Simulation summary

[HSE06] Mg6NiO8 in Fm-3m: longitudinal sound velocity vl (polycrystalline) = 8.995 km/s, polycrystalline shear wave velocity = 5.484 km/s, Debye temperature from elastic wave velocities = 848.5 K
[HSE06] calcium copper oxide Ca₂Cu₃O₅ in #65, (100) slab, 7.7 Å thick film (remark: doubtful: it includes the strain energy of another functional's geometry): specific surface energy = 0.96 J m-2
[r2SCAN] intermetallic V₄NiGa(010) in #65, 12.4 Å thick film: DOS within ~0.2 eV of EF = 1.057 states/eV per atom
[HISS] Ti2InN in R3m, (11-20) surface, 4.6 Å film: calculated VBM–CBM gap = 0.00 eV [experimental value: bulk Ti2InN (Cr2AlC type, P63/mmc): band gap 0 eV (a metal, no gap)]
[r2SCAN] Hg₃SeTe₅Zn₃ in #6, neutral vacancy on the Hg sublattice (V(Hg)) (site 2 of 3), cell size N_atoms = 24: average outward displacement of the defect's nearest neighbors = -0.284 Å, maximum host-atom displacement = 0.344 Å
[HSE06] yttrium platinum aluminum germanide Y₂Pt₄Al₃Ge in #115: DOS within ~0.4 eV of EF = 0.338 states/eV per atom
[LDA] Sb₆Se₂Te₇ in #8, neutral Te-on-Se antisite (Te(Se)) (6-fold site), 45 atoms per supercell, pure elements as reference (remark: doubtful: it includes the strain energy of another functional's geometry): defect formation energy = 0.24 eV
[HSE06] Ge2Si5 in I-4m2, neutral Ge interstitial, 70-atom cell: calculated largest energy gap near the Fermi level = 0.876 eV, calculated occupied-unoccupied gap = 0.000 eV
[HSE06] francium lutetium sulfide FrLuS₂, slab cut parallel to the (112̄0) plane, ~8 Å thick, indexed on the ordered crystal's axes, outermost Fr replaced by K: calculated smallest direct gap = 3.167 eV
[LDA] AuAg in P-6m2, (11-20) surface, 8.6 Å film: DOS within ~0.2 eV of EF = 0.361 states/eV per atom
[HSE06] AlBP₂(100) in #31, 5.2 Å thick film: calculated smallest direct gap = 1.367 eV
[LDA] potassium aluminum sulfide KAlS₂ in #15, (001) slab, 10.1 Å thick film: VBM depth below vacuum = 5.64 eV
[PBEsol] indium gallium aluminum arsenide InGa₃Al₂As₆ in #1, Hg-for-In substitution (Hg(In)), 1 of 4 replaced (remark: doubtful): substitution energy = 1.08 eV
[PET-OMat-S (machine-learned potential)] HfTiN in P3m1, (11-20) surface, 9.3 Å film: specific surface energy = 2.08 J m-2
[HSEsol] C₂P₂TiV₃(112̄0) in #156, 7.6 Å thick film (remark: doubtful: it includes the strain energy of another functional's geometry): specific surface energy = 2.96 J m-2
[PBEsol] Pd3Ge in Pnma: volume = 14.7 Å³ per atom